ordered NbWS3Te0.5Se0.5 (space group Pm, #6) by SCAN (remark: doubtful: it includes the strain energy of another functional's geometry) -> alloy formation enthalpy from the Pmm2 parent compounds NbWS3Te and NbWS3Se -0.737 meV atom⁻¹